First-principles data

hexagonal YSrSi<sub>4</sub>N<sub>7</sub> [P6<sub>3</sub>mc, #186] by r2SCAN => average net Bader charge per Sr atom 1.57 e, average net Bader charge per Y atom 2.16 e, average net Bader charge per Si atom 3.14 e, average net Bader charge per N atom -2.33 e
hexagonal scandium zirconium iridium telluride Sc<sub>3</sub>Zr<sub>3</sub>IrTe<sub>2</sub> [P-62m, #189] by r2SCAN => average net Bader charge per Sc atom 1.31 e, average net Bader charge per Zr atom 0.93 e, average net Bader charge per Ir atom -3.12 e, average net Bader charge per Te atom -1.80 e
monoclinic Cu<sub>6</sub>BaTe<sub>6</sub>S [P2, #3] by r2SCAN => average net Bader charge per Ba atom 1.41 e, average net Bader charge per Cu atom 0.26 e, average net Bader charge per Te atom -0.36 e, average net Bader charge per S atom -0.86 e
Mg5Rh2Pt [Pbam] by r2SCAN => average net Bader charge per Mg atom 1.54 e, average net Bader charge per Rh atom -2.51 e, average net Bader charge per Pt atom -2.67 e
hexagonal intermetallic La<sub>3</sub>Pt<sub>2</sub>In<sub>3</sub> [P-62m, #189] by r2SCAN => average net Bader charge per La atom 1.47 e, average net Bader charge per Pt atom -1.55 e, average net Bader charge per In atom -0.44 e
Sr2Ca6La [P-6m2] by r2SCAN => average net Bader charge per La atom -1.09 e
TiAt2O7 [Cmcm] by r2SCAN => average net Bader charge per Ti atom 2.38 e, average net Bader charge per At atom 2.85 e, average net Bader charge per O atom -1.16 e
NaLa(CO3)2 [Pmc21] by r2SCAN => average net Bader charge per Na atom 0.90 e, average net Bader charge per La atom 2.29 e, average net Bader charge per C atom 2.36 e, average net Bader charge per O atom -1.32 e